dissociative electron ionisation of an isolated SnH$_2$I$_2$ molecule giving neutral SnH$_2$I, I⁺ and 2 outgoing electrons by ωB97M-V//ωB97X-D3(BJ) (remark: not checked against measurements) => thermochemical threshold E$_{th}$(0 K) 12.89 eV
the gas-phase ion-pair formation e⁻ + TaCl4(OiPr) → TaCl4⁻ + OiPr⁺ (rearranged) + e⁻ by PBE0-D3(BJ)//ωB97X-D3(BJ) (remark: not checked against measurements; a ground state's spin is unsure) => thermochemical threshold E$_{th}$(0 K) 7.95 eV
electron-induced heterolytic dissociation RhI(CO)$_3$ → RhI(CO)$_2$⁻ + CO⁺ in the gas phase by r2SCAN-D4//ωB97X-D3(BJ) (remark: not checked against measurements) => thermochemical threshold E$_{th}$(0 K) 12.88 eV
gas-phase dissociative electron attachment e⁻ + Si(allyl)H3 → SiH3⁻ + allyl by CCSD(T)//ωB97X-D3(BJ) (remark: not checked against measurements) => thermochemical threshold E$_{th}$(0 K) 1.69 eV
gas-phase dissociative electron attachment e⁻ + InMe3(CO) → InMe2(CO)⁻ + CH3 by ωB97M-V//ωB97X-D3(BJ) (remark: not checked against measurements) => thermochemical threshold E$_{th}$(0 K) 1.60 eV
gas-phase dissociative ionization e⁻ + ScCl2(NEtMe) → ScCl2⁺ + NEtMe + 2 e⁻ by PBE0-D3(BJ)//ωB97X-D3(BJ) (remark: not checked against measurements) => thermochemical threshold E$_{th}$(0 K) 10.86 eV
gas-phase dissociative ionization e⁻ + GaMe(NH2) → GaMe⁺ + NH2 + 2 e⁻ by r2SCAN-D4//ωB97X-D3(BJ) (remark: not checked against measurements) => thermochemical threshold E$_{th}$(0 K) 9.90 eV
gas-phase EI fragmentation Ni(OAc)$_2$ + e⁻ → [OAc]⁺ (rearrangement ion) + Ni(OAc) + 2e⁻ by PBE0-D3(BJ)//ωB97X-D3(BJ) (remark: not checked against measurements; a ground state's spin is unsure) => thermochemical threshold E$_{th}$(0 K) 11.96 eV
electron-impact ion-pair formation from gas-phase AlBrI$_2$ giving AlI$_2$⁺ and Br⁻ by ωB97M-V//ωB97X-D3(BJ) (remark: not checked against measurements) => thermochemical threshold E$_{th}$(0 K) 8.01 eV
gas-phase dissociative ionization e⁻ + Mo(NtBu)2(NH2)2 → Mo(NtBu)2(NH2)⁺ + NH2 + 2 e⁻ by PBE0-D3(BJ)//ωB97X-D3(BJ) (remark: not checked against measurements) => thermochemical threshold E$_{th}$(0 K) 10.10 eV
gas-phase ion-pair formation e⁻ + GaMe2(hfac) → GaMe2⁺ + hfac⁻ + e⁻, hfac: hexafluoroacetylacetonato by ωB97M-V//ωB97X-D3(BJ) (remark: not checked against measurements) => thermochemical threshold E$_{th}$(0 K) 6.77 eV
gas-phase DI channel e⁻ + TeO$_2$Cl → 2e⁻ + TeO$_2$⁺ + Cl by B2GP-PLYP-D3(BJ)//ωB97X-D3(BJ) (remark: not checked against measurements) => thermochemical threshold E$_{th}$(0 K) 11.75 eV
gas-phase dissociative electron attachment e⁻ + MgMeCl → MgMe⁻ + Cl by r2SCAN-D4//ωB97X-D3(BJ) (remark: not checked against measurements) => thermochemical threshold E$_{th}$(0 K) 4.10 eV
dissociative attachment of a free electron to VS$_2$ (gas phase, products VS⁻ and S) by B2GP-PLYP-D3(BJ)//ωB97X-D3(BJ) (remark: not checked against measurements; spin-contaminated; a ground state's spin is unsure) => thermochemical threshold E$_{th}$(0 K) 3.00 eV
the gas-phase dissociative electron attachment e⁻ + Se(SiH3) → Se + SiH3⁻ by r2SCAN-D4//ωB97X-D3(BJ) (remark: not checked against measurements) => thermochemical threshold E$_{th}$(0 K) 1.88 eV
the gas-phase dissociative electron attachment e⁻ + Si(SiH3)F → SiF + SiH3⁻ by CCSD(T)//ωB97X-D3(BJ) (remark: not checked against measurements) => thermochemical threshold E$_{th}$(0 K) 1.02 eV
gas-phase ion-pair formation e⁻ + MoMeF4 → MoF4⁻ + CH3⁺ + e⁻ by B2GP-PLYP-D3(BJ)//ωB97X-D3(BJ) (remark: not checked against measurements) => thermochemical threshold E$_{th}$(0 K) 9.23 eV
the gas-phase dissociative electron attachment e⁻ + SiHFBr2 → SiFBr2⁻ + H by CCSD(T)//ωB97X-D3(BJ) (remark: not checked against measurements) => thermochemical threshold E$_{th}$(0 K) 0.95 eV
dissociative attachment of a free electron to IrHF (gas phase, products IrH⁻ and F) by ωB97M-V//ωB97X-D3(BJ) (remark: not checked against measurements; unsure, as CCSD(T) disagrees; a ground state's spin is unsure) => thermochemical threshold E$_{th}$(0 K) 2.86 eV
gas-phase ion-pair formation e⁻ + Ti(NH2)2(NMe2)2 → Ti(NH2)2(NMe2)⁺ + NMe2⁻ + e⁻ by PBE0-D3(BJ)//ωB97X-D3(BJ) (remark: not checked against measurements) => thermochemical threshold E$_{th}$(0 K) 8.74 eV
O⁻ production by DEA to gas-phase SiOFBr with SiFBr as the neutral fragment by PBE0-D3(BJ)//ωB97X-D3(BJ) (remark: not checked against measurements) => thermochemical threshold E$_{th}$(0 K) 3.90 eV
gas-phase ion-pair formation e⁻ + AlMe2(StBu) → AlMe2⁺ + StBu⁻ + e⁻ by ωB97M-V//ωB97X-D3(BJ) (remark: not checked against measurements) => thermochemical threshold E$_{th}$(0 K) 8.01 eV
gas-phase dissociative ionization e⁻ + SiH2(OEt) → SiH2 + OEt⁺ (rearranged) + 2 e⁻ by CCSD(T)//ωB97X-D3(BJ) (remark: not checked against measurements) => thermochemical threshold E$_{th}$(0 K) 10.04 eV
gas-phase DI channel e⁻ + OsO$_2$F$_2$ → 2e⁻ + OsOF$_2$⁺ + O by ωB97M-V//ωB97X-D3(BJ) (remark: not checked against measurements) => thermochemical threshold E$_{th}$(0 K) 14.37 eV
F⁻ production by DEA to gas-phase AlFBr$_2$ with AlBr$_2$ as the neutral fragment by B2GP-PLYP-D3(BJ)//ωB97X-D3(BJ) (remark: not checked against measurements) => thermochemical threshold E$_{th}$(0 K) 3.12 eV
the gas-phase dissociative ionization e⁻ + Ni(CO)(CNMe) → Ni(CNMe)⁺ + CO + 2 e⁻, CNMe: methyl isocyanide by ωB97M-V//ωB97X-D3(BJ) (remark: not checked against measurements; unsure, as CCSD(T) disagrees) => thermochemical threshold E$_{th}$(0 K) 7.65 eV
gas-phase dissociative electron attachment e⁻ + RuMeCl3 → RuCl3 + CH3⁻ by PBE0-D3(BJ)//ωB97X-D3(BJ) (remark: not checked against measurements; a ground state's spin is unsure) => thermochemical threshold E$_{th}$(0 K) 2.06 eV
dissociation of an isolated WO₂(OH)₂ molecule into WO(OH)₂ and O⁻ upon capture of a free electron by CCSD(T)//ωB97X-D3(BJ) (remark: not checked against measurements) => thermochemical threshold E$_{th}$(0 K) 5.59 eV
electron-impact ion-pair formation from gas-phase TeOCl$_2$ giving TeOCl⁺ and Cl⁻ by ωB97M-V//ωB97X-D3(BJ) (remark: not checked against measurements) => thermochemical threshold E$_{th}$(0 K) 8.21 eV
the gas-phase ion-pair formation e⁻ + AsCl2(NEt2) → AsCl(NEt2)⁺ + Cl⁻ + e⁻ by ωB97M-V//ωB97X-D3(BJ) (remark: not checked against measurements) => thermochemical threshold E$_{th}$(0 K) 6.37 eV
O⁻ production by DEA to gas-phase TaO(OH)$_3$ with Ta(OH)$_3$ as the neutral fragment by CCSD(T)//ωB97X-D3(BJ) (remark: not checked against measurements) => thermochemical threshold E$_{th}$(0 K) 6.65 eV
the gas-phase ion-pair formation e⁻ + ZnMeEt → ZnEt⁺ + CH3⁻ + e⁻ by CCSD(T)//ωB97X-D3(BJ) (remark: not checked against measurements) => thermochemical threshold E$_{th}$(0 K) 10.07 eV